Relaxed structures from a DFT study of interstitial H near the interface of Al2SiO5 on GaN(0001)

They can include metastable forms and reference structures, such as a clean host or a free molecule. Learned potentials proposed many of the starting structures, and made any amorphous part.

A periodic cell (Al30Ga75H5N75O76Si15, charge +1), relaxed in r2SCAN:
276
Lattice="11.4785 0 0 -0.4415 11.47 0 0.5053 -0.5656 23.5528" pbc="T T T"
N 3.591 0.925 0.032
N 7.239 8.61 0.043
N 0.993 10.137 0.04
N 0.476 1.665 0.07
N 2.705 3.965 0.091
N 8.082 5.554 0.075
N 10.284 7.848 0.063
N 9.382 10.874 0.077
Ga 8.459 0.727 0.495
Ga 5.388 1.498 0.495
Ga 3.642 7.531 0.546
Ga 7.577 3.737 0.556
Ga 4.52 4.515 0.578
Ga 1.428 5.298 0.641
Ga 9.878 6.011 0.621
Ga 6.701 6.827 0.625
Ga 5.85 9.833 0.568
Ga 2.817 10.555 0.595
Ga 2.252 2.194 0.696
Ga 10.695 3.002 0.664
Ga 0.587 8.331 0.659
Ga 8.938 9.082 0.725
Ga -0.33 11.379 0.721
N 8.474 0.684 2.481
N 5.402 1.442 2.48
N 7.603 3.736 2.523
N 3.623 7.553 2.541
N 5.852 9.874 2.535
N 2.299 2.187 2.621
N 10.694 2.975 2.607
N 4.519 4.492 2.554
N 1.433 5.288 2.592
N 9.83 6.034 2.578
N 6.73 6.803 2.585
N 0.566 8.325 2.594
N 8.951 9.093 2.644
N 2.761 10.611 2.558
N -0.342 11.373 2.639
Ga 6.719 0.181 3.17
Ga 3.651 0.918 3.196
Ga 8.913 2.461 3.179
Ga 5.839 3.222 3.168
Ga 2.76 3.992 3.198
Ga 11.147 4.763 3.224
Ga 8.051 5.52 3.189
Ga 4.954 6.28 3.176
Ga 1.891 7.056 3.238
Ga 10.279 7.809 3.237
Ga 7.16 8.585 3.209
Ga 4.084 9.332 3.179
Ga 1.007 10.108 3.236
Ga 9.353 10.893 3.225
Ga 0.534 1.693 3.253
N 6.724 0.17 5.137
N 8.926 2.452 5.142
N 5.841 3.219 5.134
N 4.957 6.277 5.141
N 4.078 9.336 5.148
N 3.637 0.919 5.159
N 0.542 1.684 5.201
N 2.753 3.979 5.162
N 11.147 4.75 5.175
N 8.054 5.51 5.153
N 1.878 7.051 5.187
N 10.274 7.814 5.189
N 7.161 8.577 5.167
N 0.992 10.109 5.186
N 9.368 10.88 5.174
Ga 11.578 -0.103 5.827
Ga 8.485 0.677 5.795
Ga 5.397 1.442 5.779
Ga 2.316 2.197 5.805
Ga 10.69 2.965 5.788
Ga 7.603 3.725 5.778
Ga 4.52 4.499 5.779
Ga 1.44 5.26 5.795
Ga 9.819 6.024 5.791
Ga 6.717 6.782 5.779
Ga 3.655 7.552 5.8
Ga 0.564 8.33 5.827
Ga 8.929 9.088 5.792
Ga 5.835 9.852 5.789
Ga 2.76 10.604 5.813
N 5.383 1.443 7.735
N 10.696 2.961 7.747
N 7.605 3.714 7.745
N 4.515 4.497 7.743
N 1.443 5.259 7.748
N 9.828 6.02 7.749
N 6.718 6.768 7.741
N 8.934 9.079 7.748
N 11.57 -0.115 7.797
N 8.497 0.669 7.753
N 2.305 2.189 7.778
N 3.661 7.538 7.753
N 0.578 8.34 7.785
N 5.832 9.846 7.75
N 2.749 10.594 7.782
Ga 6.715 0.174 8.344
Ga 8.053 5.506 8.346
Ga 3.634 0.902 8.396
Ga 0.524 1.677 8.384
Ga 8.939 2.45 8.378
Ga 5.824 3.224 8.372
Ga 2.76 3.986 8.383
Ga 11.162 4.741 8.352
Ga 4.961 6.263 8.424
Ga 1.901 7.041 8.389
Ga 10.281 7.818 8.355
Ga 7.164 8.555 8.359
Ga 4.07 9.309 8.42
Ga 9.353 10.849 8.42
Ga 0.994 10.121 8.471
N 6.699 0.198 10.279
N 5.817 3.23 10.335
N 11.183 4.736 10.318
N 8.081 5.495 10.314
N 1.916 7.036 10.328
N 10.314 7.812 10.297
N 7.156 8.53 10.301
N 3.613 0.891 10.366
N 0.496 1.672 10.356
N 8.954 2.453 10.354
N 2.752 3.981 10.355
N 4.97 6.235 10.408
N 4.066 9.279 10.375
N 9.311 10.834 10.405
N 0.978 10.152 10.499
Ga 9.863 6.036 10.81
Ga 5.367 1.429 10.917
Ga 2.276 2.186 10.873
Ga 7.598 3.722 10.88
Ga 1.46 5.282 10.948
Ga 6.741 6.759 10.944
Ga 0.595 8.302 10.942
Ga 5.845 9.844 10.866
Ga 11.484 -0.082 11.048
Ga 8.434 0.673 10.959
Ga 10.704 2.985 10.961
Ga 8.912 9.005 11.008
Ga 4.5 4.476 11.05
Ga 3.655 7.512 11.124
Ga 2.815 10.573 11.116
H 8.988 8.667 12.502
O 6.036 10.187 12.597
O 2.169 2.121 12.74
O 7.395 3.471 12.737
O 9.947 5.859 12.708
O 8.279 0.94 12.843
O 5.3 1.661 12.805
O 6.997 6.523 12.789
O 0.987 8.139 12.755
O 11.055 0.386 12.908
O 11.045 3.183 12.89
O 4.171 4.141 12.921
O 1.271 5.422 12.861
O 3.621 7.101 12.916
O 3.325 10.459 12.883
H 8.023 3.774 13.427
Al 0.568 1.795 13.52
Al 6.907 1.858 13.521
Al 11.218 4.851 13.468
Al 3.772 2.243 13.612
Al 8.496 6.085 13.643
Al 2.192 6.665 13.793
Al 9.501 0.179 13.904
Si 6.421 10.06 14.109
O 8.108 10.106 14.098
Si 0.567 8.801 14.171
Al 6.295 7.096 14.394
O 10.501 8.881 14.434
O 1.326 10.196 14.406
Si 2.853 10.807 14.367
Si 4.282 4.755 14.452
O 3.344 0.907 14.657
O 8.72 4.685 14.707
O 8.107 7.296 14.837
O 5.868 8.7 14.762
O 5.546 5.616 14.859
O 6.406 -0.176 15.04
Al 8.907 8.837 15.035
O 7.128 2.459 15.084
O 4.073 3.247 15.137
O 2.959 5.52 15.099
O 1.156 7.529 15.083
O 0.718 1.758 15.198
O 11.175 5.248 15.245
O 9.675 0.774 15.478
O 3.55 10.302 15.823
Si 9.707 4.776 15.958
Al 0.109 6.742 16.442
Al 1.037 0.809 16.549
Al 5.598 -0.331 16.612
Si 6.639 2.466 16.576
O 8.864 9.522 16.557
O 10.032 3.359 16.714
O 5.269 1.546 16.801
Al 3.566 2.427 16.763
O 0.742 10.562 16.827
O 1.792 3.521 16.91
O 9.641 6.108 16.912
Al 9.453 1.413 17.026
Al 2.798 5.068 16.973
O 6.591 3.923 17.211
O 2.65 0.98 17.305
O 1.467 6.182 17.421
O 11.148 8.129 17.404
Al 2.645 10.646 17.382
O 7.72 1.604 17.505
Al 11.688 3.254 17.567
O 3.884 6.621 17.679
O 6.699 6.798 17.683
O 6.536 10.176 17.722
O 11.285 1.415 17.835
O 3.999 3.896 17.767
Si 0.364 9.431 17.948
Si 8.155 9.802 17.925
Al 8.403 6.742 18.234
O 2.003 9.071 18.184
O 4.207 10.829 18.183
O 9.289 -0.167 18.389
Si 5.32 6.918 18.499
Al 2.408 7.342 18.452
Al 5.56 4.095 18.605
O 8.392 8.463 18.818
O 11.272 4.147 18.987
O 4.971 8.329 19.232
Al 5.427 10.09 19.203
O 11.207 10.231 19.162
Al 10.761 0.217 19.267
O 9.169 2.56 19.341
O 8.811 5.326 19.265
Al 7.555 1.721 19.376
O 5.396 5.612 19.535
O 6.215 2.824 19.628
Si 9.767 4.096 19.595
O 7.035 0.094 19.971
O 2.066 6.96 20.05
O 10.702 0.937 20.917
O 5.331 10.018 21.078
O 10.171 3.8 21.217
O 1.737 -0.375 21.291
O 7.707 2 21.313
O 1.43 2.576 21.316
O 2.331 4.733 21.319
O 9.385 7.311 21.293
O 6.35 7.509 21.342
O 8.026 9.863 21.324
O 4.625 2.631 21.407
O 0.226 8.65 21.443
O 2.921 9.033 21.365
Si 6.26 2.944 21.498
O 6.709 4.49 21.49
Al 5.677 5.883 21.503
O 0.276 6.021 21.47
Si 2.427 6.362 21.497
O 4.057 6.684 21.497
Al 4.605 8.44 21.549
Si 6.734 10.8 21.476
Al 9.464 2.157 21.563
Al 0.477 4.238 21.613
Al 7.928 8.147 21.694
Al 0.85 0.999 21.769
Al 3.065 3.213 21.795
Si 1.514 9.59 21.816
Si 10.87 7.316 21.856
H 4.045 0.359 22.564
H 8.545 5.005 22.607
H 9.896 10.228 22.61
N 7.177 -0.339 23.249
N 9.476 1.941 23.444
N 6.329 2.69 23.406
N 2.319 6.524 23.374
N 11.694 4.17 23.53
N 5.481 5.717 23.528
N 4.63 8.737 23.504

A periodic cell (Al30Ga75H5N75O76Si15, net moment 1 μB), relaxed in r2SCAN:
276
Lattice="11.4785 0 0 -0.4415 11.47 0 0.5053 -0.5656 23.5528" pbc="T T T"
N 3.586 0.925 0.026
N 7.236 8.607 0.035
N 0.994 10.136 0.036
N 0.468 1.664 0.061
N 2.695 3.965 0.084
N 8.074 5.554 0.072
N 10.281 7.846 0.059
N 9.38 10.873 0.073
Ga 8.457 0.725 0.496
Ga 5.383 1.496 0.494
Ga 7.57 3.735 0.547
Ga 3.636 7.534 0.535
Ga 10.686 3.004 0.648
Ga 4.507 4.518 0.578
Ga 1.416 5.297 0.628
Ga 9.874 6.005 0.608
Ga 6.694 6.828 0.618
Ga 5.846 9.832 0.558
Ga 2.817 10.555 0.587
Ga 2.244 2.194 0.688
Ga 0.584 8.331 0.653
Ga 8.934 9.081 0.717
Ga -0.332 11.379 0.716
N 8.471 0.689 2.477
N 5.397 1.447 2.475
N 7.598 3.742 2.513
N 4.51 4.5 2.549
N 3.616 7.562 2.53
N 5.847 9.881 2.524
N 2.758 10.619 2.55
N 2.293 2.193 2.612
N 10.69 2.981 2.592
N 1.427 5.296 2.579
N 9.826 6.04 2.566
N 6.723 6.811 2.576
N 0.562 8.334 2.585
N 8.947 9.101 2.633
N -0.345 11.379 2.632
Ga 6.715 0.188 3.165
Ga 3.645 0.925 3.192
Ga 0.529 1.701 3.247
Ga 8.91 2.469 3.171
Ga 5.833 3.23 3.159
Ga 2.751 3.999 3.191
Ga 11.143 4.769 3.213
Ga 8.046 5.528 3.178
Ga 4.947 6.29 3.168
Ga 1.885 7.063 3.23
Ga 10.274 7.818 3.227
Ga 7.156 8.594 3.201
Ga 4.08 9.341 3.173
Ga 1.005 10.116 3.233
Ga 9.35 10.898 3.221
N 6.721 0.184 5.128
N 8.925 2.466 5.128
N 5.835 3.233 5.119
N 8.049 5.527 5.136
N 4.948 6.293 5.128
N 4.073 9.353 5.138
N 3.633 0.933 5.151
N 0.539 1.697 5.193
N 2.745 3.992 5.15
N 11.145 4.762 5.158
N 1.87 7.065 5.176
N 10.27 7.832 5.174
N 7.158 8.596 5.154
N 0.99 10.123 5.18
N 9.365 10.892 5.167
Ga 11.575 -0.089 5.825
Ga 8.484 0.692 5.79
Ga 5.394 1.458 5.774
Ga 2.314 2.212 5.806
Ga 10.688 2.98 5.784
Ga 7.599 3.74 5.763
Ga 4.512 4.513 5.768
Ga 1.434 5.274 5.791
Ga 9.818 6.04 5.773
Ga 6.709 6.802 5.764
Ga 3.645 7.57 5.792
Ga 0.557 8.344 5.825
Ga 8.926 9.101 5.792
Ga 5.83 9.869 5.784
Ga 2.757 10.621 5.816
N 8.498 0.69 7.74
N 5.383 1.466 7.722
N 10.698 2.981 7.735
N 7.602 3.736 7.717
N 4.504 4.515 7.722
N 1.439 5.28 7.739
N 9.83 6.044 7.716
N 6.705 6.8 7.716
N 3.646 7.568 7.738
N 8.931 9.096 7.746
N 5.826 9.872 7.739
N 11.567 -0.095 7.79
N 2.308 2.207 7.775
N 0.568 8.361 7.779
N 2.748 10.618 7.781
Ga 6.716 0.199 8.341
Ga 11.154 4.767 8.35
Ga 8.052 5.537 8.307
Ga 3.642 0.925 8.406
Ga 0.526 1.698 8.386
Ga 8.936 2.477 8.371
Ga 5.823 3.252 8.36
Ga 2.754 4.008 8.388
Ga 4.944 6.285 8.397
Ga 1.891 7.063 8.388
Ga 10.274 7.828 8.364
Ga 7.155 8.583 8.358
Ga 4.07 9.332 8.424
Ga 9.35 10.87 8.421
Ga 0.991 10.141 8.471
N 8.073 5.551 10.235
N 6.71 0.229 10.264
N 0.507 1.693 10.349
N 8.951 2.493 10.334
N 5.816 3.269 10.308
N 11.17 4.768 10.299
N 1.899 7.063 10.323
N 10.307 7.817 10.304
N 7.144 8.572 10.299
N 3.639 0.919 10.376
N 2.742 4.009 10.359
N 4.937 6.264 10.357
N 4.069 9.305 10.377
N 9.309 10.859 10.401
N 0.978 10.176 10.488
Ga 5.403 1.469 10.934
Ga 2.289 2.208 10.882
Ga 7.6 3.796 10.853
Ga 9.829 6.044 10.854
Ga 6.716 6.782 10.888
Ga 0.582 8.328 10.948
Ga 5.844 9.886 10.894
Ga 11.483 -0.059 11.048
Ga 8.438 0.713 10.958
Ga 10.708 3.014 10.953
Ga 4.501 4.512 11.043
Ga 1.437 5.308 10.954
Ga 8.909 9.022 11.008
Ga 3.642 7.531 11.114
Ga 2.815 10.598 11.114
H 9.017 8.666 12.489
O 5.997 10.336 12.607
O 2.242 2.084 12.745
O 7.578 3.832 12.704
O 9.789 5.672 12.704
O 6.83 6.41 12.675
O 8.316 1.063 12.826
O 5.449 1.823 12.795
O 11.166 3.194 12.833
O 0.962 8.199 12.76
O 11.076 0.39 12.902
O 4.159 4.173 12.912
O 1.198 5.485 12.856
O 3.578 7.101 12.897
O 3.299 10.459 12.884
Al 7.105 2.264 13.407
Al 0.616 1.79 13.505
Al 11.159 4.853 13.473
Al 8.183 5.443 13.507
Al 3.866 2.246 13.603
Al 2.16 6.682 13.794
Al 9.499 0.209 13.903
O 8.131 10.107 14.018
Si 6.445 10.086 14.097
Si 0.546 8.836 14.189
Al 6.346 7.058 14.28
H 9.711 2.346 14.414
Si 4.277 4.775 14.445
O 1.326 10.225 14.443
Si 2.866 10.81 14.381
O 10.488 8.902 14.481
O 8.124 7.061 14.604
O 5.932 8.661 14.637
O 3.456 0.909 14.659
O 5.558 5.611 14.847
O 8.685 4.519 14.918
Al 8.829 8.654 14.856
O 7.113 2.389 15.082
O 4.088 3.262 15.133
O 2.948 5.524 15.096
O 1.148 7.552 15.086
O 6.463 -0.271 15.157
O 0.765 1.724 15.183
O 11.172 5.244 15.252
O 9.739 0.622 15.549
O 3.544 10.282 15.841
Si 9.745 4.76 16.031
Al 0.086 6.756 16.437
O 8.623 9.226 16.44
Al 5.602 -0.37 16.647
Al 1.04 0.813 16.564
Si 6.662 2.437 16.574
Al 3.611 2.4 16.738
O 5.292 1.524 16.836
O 10.095 3.364 16.845
O 1.765 3.516 16.948
O 0.747 10.571 16.877
Al 2.775 5.049 16.96
O 9.702 6.115 16.965
Al 9.481 1.345 17.055
O 6.596 3.891 17.218
O 2.668 0.979 17.295
O 1.457 6.183 17.414
O 11.149 8.146 17.416
Al 2.645 10.641 17.39
O 7.757 1.598 17.527
Al 11.708 3.242 17.687
O 3.995 3.885 17.747
O 3.887 6.614 17.686
O 6.708 6.786 17.73
Si 8.136 9.7 17.848
O 6.525 10.134 17.762
O 11.301 1.388 17.887
Si 0.384 9.421 17.979
Al 8.428 6.737 18.231
O 2.021 9.058 18.194
O 4.2 10.812 18.213
O 9.353 -0.28 18.267
Al 2.408 7.326 18.444
Si 5.316 6.902 18.518
Al 5.55 4.081 18.591
O 8.43 8.444 18.842
O 11.312 4.103 19.144
Al 5.43 10.067 19.216
O 11.241 10.193 19.218
Al 10.75 0.147 19.268
O 8.817 5.303 19.269
O 4.958 8.306 19.273
Al 7.532 1.727 19.386
O 9.164 2.534 19.422
O 5.375 5.586 19.545
O 6.194 2.819 19.637
Si 9.756 4.081 19.649
O 7.077 0.083 19.967
O 2.063 6.957 20.047
O 10.681 0.9 20.914
O 5.345 10.02 21.081
O 1.744 -0.373 21.298
O 7.669 1.98 21.336
O 1.415 2.565 21.304
O 10.12 3.804 21.278
O 2.325 4.723 21.305
O 9.386 7.298 21.294
O 6.352 7.494 21.338
O 8.038 9.857 21.337
O 4.608 2.61 21.414
O 0.23 8.644 21.449
O 2.925 9.039 21.356
Al 9.436 2.138 21.545
Si 6.24 2.935 21.51
O 6.697 4.478 21.496
Al 5.668 5.872 21.499
O 0.275 6.018 21.465
Si 2.419 6.351 21.491
O 4.05 6.677 21.498
Al 4.605 8.433 21.523
Si 6.749 10.8 21.476
Al 0.458 4.229 21.567
Al 7.929 8.138 21.684
Al 0.833 0.989 21.76
Al 3.048 3.203 21.79
Si 1.517 9.589 21.812
Si 10.871 7.312 21.854
H 4.042 0.361 22.558
H 8.541 5.001 22.604
H 9.89 10.23 22.607
N 7.176 -0.341 23.25
N 9.466 1.933 23.435
N 6.314 2.692 23.414
N 2.312 6.522 23.366
N 11.69 4.168 23.51
N 5.473 5.716 23.525
N 4.628 8.737 23.49

A periodic cell (Al30Ga75H5N75O76Si15, net moment 1 μB), relaxed in r2SCAN:
276
Lattice="11.4785 0 0 -0.4415 11.47 0 0.5053 -0.5656 23.5528" pbc="T T T"
N 3.589 0.921 0.02
N 10.282 7.839 0.044
N 7.24 8.609 0.036
N 0.996 10.13 0.028
N 0.472 1.66 0.055
N 2.705 3.957 0.067
N 8.078 5.548 0.066
N 9.383 10.868 0.072
Ga 8.455 0.712 0.512
Ga 5.386 1.495 0.49
Ga 3.645 7.527 0.546
Ga 7.57 3.734 0.561
Ga 4.517 4.512 0.569
Ga 1.42 5.286 0.62
Ga 9.879 6 0.606
Ga 6.702 6.826 0.623
Ga 0.585 8.324 0.645
Ga 5.852 9.834 0.57
Ga 2.816 10.554 0.597
Ga 2.249 2.19 0.688
Ga 10.694 2.998 0.66
Ga 8.942 9.076 0.722
Ga -0.329 11.374 0.717
N 8.468 0.68 2.486
N 5.396 1.443 2.471
N 7.595 3.736 2.52
N 4.513 4.492 2.54
N 3.618 7.552 2.531
N 5.847 9.876 2.53
N 2.292 2.187 2.611
N 10.688 2.974 2.598
N 1.426 5.286 2.571
N 9.826 6.031 2.563
N 6.724 6.804 2.577
N 0.562 8.323 2.578
N 8.948 9.092 2.637
N 2.756 10.611 2.554
N -0.346 11.372 2.633
Ga 6.711 0.183 3.176
Ga 3.645 0.92 3.197
Ga 8.907 2.461 3.183
Ga 5.831 3.222 3.171
Ga 2.753 3.992 3.195
Ga 11.142 4.761 3.221
Ga 8.047 5.52 3.188
Ga 4.949 6.279 3.176
Ga 1.883 7.053 3.231
Ga 10.275 7.806 3.233
Ga 7.156 8.587 3.211
Ga 4.079 9.333 3.181
Ga 1.002 10.105 3.236
Ga 9.349 10.89 3.231
Ga 0.528 1.694 3.256
N 6.715 0.175 5.14
N 8.917 2.457 5.143
N 5.832 3.222 5.133
N 8.046 5.514 5.149
N 4.947 6.279 5.137
N 4.069 9.339 5.145
N 3.629 0.923 5.159
N 0.531 1.688 5.202
N 2.743 3.983 5.157
N 11.139 4.751 5.169
N 1.867 7.052 5.179
N 10.266 7.818 5.181
N 7.154 8.583 5.164
N 0.983 10.111 5.184
N 9.36 10.884 5.178
Ga 11.57 -0.099 5.834
Ga 8.476 0.683 5.804
Ga 5.387 1.448 5.79
Ga 2.306 2.201 5.811
Ga 10.679 2.969 5.8
Ga 7.594 3.73 5.784
Ga 4.509 4.5 5.783
Ga 1.428 5.263 5.8
Ga 9.812 6.028 5.79
Ga 6.708 6.788 5.777
Ga 3.642 7.556 5.798
Ga 0.554 8.331 5.83
Ga 8.923 9.091 5.798
Ga 5.825 9.858 5.793
Ga 2.751 10.609 5.818
N 5.371 1.454 7.749
N 4.5 4.499 7.746
N 9.819 6.03 7.742
N 6.701 6.784 7.735
N 11.557 -0.106 7.806
N 8.482 0.681 7.764
N 2.29 2.195 7.785
N 10.677 2.969 7.761
N 7.593 3.726 7.752
N 1.425 5.265 7.754
N 3.642 7.548 7.751
N 0.563 8.345 7.789
N 8.926 9.087 7.755
N 5.817 9.858 7.754
N 2.737 10.602 7.788
Ga 8.044 5.525 8.341
Ga 6.703 0.183 8.356
Ga 3.62 0.91 8.406
Ga 0.508 1.687 8.397
Ga 8.92 2.461 8.404
Ga 5.817 3.237 8.387
Ga 2.743 3.992 8.392
Ga 11.142 4.752 8.37
Ga 4.943 6.271 8.412
Ga 1.886 7.047 8.395
Ga 10.269 7.819 8.369
Ga 7.152 8.569 8.358
Ga 4.057 9.315 8.425
Ga 9.338 10.86 8.431
Ga 0.981 10.126 8.477
N 6.685 0.205 10.3
N 11.154 4.749 10.337
N 8.063 5.531 10.286
N 1.899 7.041 10.337
N 10.303 7.812 10.314
N 7.144 8.558 10.302
N 3.605 0.901 10.383
N 0.474 1.683 10.373
N 8.924 2.468 10.4
N 5.811 3.245 10.366
N 2.731 3.987 10.368
N 4.941 6.244 10.386
N 4.057 9.284 10.39
N 9.291 10.856 10.419
N 0.968 10.158 10.513
Ga 5.364 1.45 10.924
Ga 2.257 2.191 10.881
Ga 7.589 3.768 10.903
Ga 9.829 6.045 10.869
Ga 6.712 6.78 10.916
Ga 5.833 9.854 10.866
Ga 8.411 0.692 10.993
Ga 10.684 3.001 10.993
Ga 4.481 4.492 11.045
Ga 1.432 5.287 10.961
Ga 0.582 8.308 10.952
Ga 8.907 9.016 11.007
Ga 11.47 -0.076 11.052
Ga 3.64 7.51 11.125
Ga 2.803 10.58 11.122
H 9.009 8.712 12.5
O 6.007 10.236 12.629
O 7.648 4.089 12.742
O 6.896 6.599 12.738
O 5.282 1.62 12.824
O 2.152 2.108 12.756
O 9.868 5.82 12.758
O 1.002 8.149 12.771
O 11.033 0.384 12.928
O 8.212 0.923 12.911
O 11.043 3.185 12.92
O 4.156 4.114 12.923
O 1.232 5.431 12.878
O 3.612 7.078 12.92
O 3.323 10.437 12.9
H 7.705 3.411 13.436
Al 0.548 1.797 13.534
Al 11.169 4.865 13.494
Al 3.751 2.253 13.604
Al 8.275 5.646 13.56
Al 6.673 1.175 13.799
Al 2.176 6.661 13.79
Al 9.508 0.144 13.917
Si 6.462 9.933 14.095
O 8.116 10.029 14.099
Si 0.576 8.798 14.187
Si 4.277 4.743 14.446
Al 6.318 7.048 14.367
O 1.335 10.192 14.45
Si 2.855 10.801 14.378
O 10.514 8.882 14.454
O 3.378 0.9 14.662
O 8.106 7.098 14.742
O 5.565 5.569 14.844
O 5.876 8.645 14.807
O 6.996 2.432 14.929
O 8.737 4.559 14.897
O 6.424 -0.211 14.976
Al 8.9 8.641 14.951
O 4.051 3.241 15.141
O 2.968 5.519 15.106
O 1.176 7.535 15.103
O 0.724 1.72 15.211
O 11.216 5.254 15.279
O 9.631 0.766 15.487
O 3.593 10.311 15.837
Si 9.779 4.78 16.034
Si 6.659 2.481 16.486
Al 0.129 6.749 16.46
O 8.777 9.342 16.48
Al 5.611 -0.336 16.638
Al 1.076 0.816 16.578
O 5.304 1.528 16.753
Al 3.591 2.431 16.762
O 10.128 3.368 16.811
O 0.79 10.572 16.87
Al 9.501 1.455 17.029
O 1.816 3.51 16.951
Al 2.818 5.069 16.969
O 9.727 6.131 16.971
O 6.603 3.923 17.141
O 2.694 0.986 17.318
O 7.74 1.622 17.425
O 1.489 6.177 17.438
O 11.188 8.146 17.422
Al 2.672 10.649 17.402
Al 0.266 3.245 17.67
O 3.906 6.622 17.678
O 6.737 6.784 17.669
O 6.539 10.195 17.658
O 4.035 3.901 17.75
O 11.329 1.398 17.869
Si 8.16 9.768 17.853
Si 0.405 9.433 17.982
Al 8.438 6.748 18.238
O 2.045 9.071 18.211
O 4.23 10.846 18.204
O 9.326 -0.211 18.296
Si 5.355 6.918 18.48
Al 2.432 7.334 18.464
Al 5.604 4.105 18.564
O 8.383 8.477 18.819
O 11.319 4.112 19.109
O 8.822 5.295 19.249
O 5.018 8.339 19.191
Al 5.465 10.09 19.194
O 11.223 10.22 19.188
Al 10.75 0.189 19.262
Al 7.559 1.719 19.329
O 9.181 2.53 19.27
O 5.431 5.612 19.513
O 6.231 2.824 19.585
Si 9.761 4.059 19.608
O 7.07 0.075 19.926
O 2.061 6.958 20.059
O 10.684 0.915 20.912
O 5.349 10.023 21.063
O 10.114 3.755 21.232
O 1.737 -0.384 21.282
O 7.705 1.984 21.279
O 1.43 2.561 21.285
O 2.331 4.726 21.296
O 9.38 7.327 21.268
O 6.357 7.516 21.331
O 8.042 9.874 21.32
O 4.63 2.634 21.369
O 0.219 5.989 21.43
O 0.244 8.627 21.431
O 2.937 9.042 21.351
Si 6.263 2.94 21.487
O 6.719 4.483 21.465
Al 5.695 5.884 21.495
Si 2.456 6.35 21.492
O 4.077 6.684 21.468
Si 6.75 10.809 21.465
Al 9.45 2.115 21.601
Al 0.457 4.222 21.559
Al 4.616 8.45 21.561
Al 7.931 8.158 21.694
Al 0.847 0.989 21.758
Al 3.064 3.204 21.774
Si 10.864 7.302 21.837
Si 1.522 9.581 21.808
H 4.042 0.35 22.552
H 8.538 4.992 22.598
H 9.891 10.229 22.606
N 7.177 -0.337 23.236
N 2.321 6.518 23.347
N 6.328 2.687 23.384
N 9.466 1.925 23.46
N 11.691 4.157 23.496
N 5.483 5.715 23.509
N 4.632 8.735 23.499
